[r2SCAN+rVV10] dimerized Si(100)-(2×1) slab with one Si–OH and one Si–H bond per dimer (all Si–OH on the same side of the row), band of the rock of CH2 bonded to C and N (mixed with the rock of CH3 bonded to C; rock of CH3 bonded to N; the higher in wavenumber of 2 such; one mode per cell) at the reacting site after the step O-H* + Hf(NEtMe)4 → O-Hf(NEtMe)3* + HNEtMe, 1.2 nm² cell (remark: the product may have lower forms): wave number (harmonic) = 1158 cm^-1